TiTaC2 in #164 was studied in DFT-PBEsol, where its calculated energy band gap equals 0.00 eV.
TiAs2O6F2 in P-3 was studied in HSE06+D3(BJ), where its calculated energy band gap equals 5.16 eV.
ordered CdS0.5Se0.25Te0.25 in #12 was studied in DFT-HSE06, where its calculated energy band gap equals 0.00 eV.
Li2SnF6 in P-31m was studied in SCAN, where its calculated energy band gap equals 6.20 eV.
Ba2Lu2O5 in #123 (biaxially strained by -1.5% in the (001) plane) was studied in DFT-HSE06, where its calculated energy band gap equals 3.43 eV.
MgBePb2As4 in #82 was studied in DFT-HSE06, where its calculated energy band gap equals 0.36 eV.
ordered PbS0.4Se0.6 in #139 was studied in AM05, where its calculated energy band gap equals 0.24 eV.
L12 Pd3Sn (+1.5% (111) biaxial strain, out-of-plane dimension fixed) was studied in PBEsol+DMFT, where its calculated energy band gap equals 0.00 eV.
Ga2AlP2Bi in #119 (at the lattice parameters of Ga2AlP2Sb) was studied in DFT-r2SCAN, where its calculated energy band gap equals 0.30 eV.
Within GLLB-SC, ordered Mg0.25Cd0.5Hg0.25Se in #121 (+2.4% (001) biaxial strain, out-of-plane dimension fixed) is found to have a calculated energy band gap of 1.44 eV.
In the lab, CdF2 (Fm-3m) shows a band gap of 8.0 eV (approximate). Within DFT-HSE06, CdF2 in Pnma is found to have a calculated energy band gap of 5.13 eV.
Within DFT-HSE06, Ba2MgO2I2 in #139 is found to have a calculated energy band gap of 4.69 eV.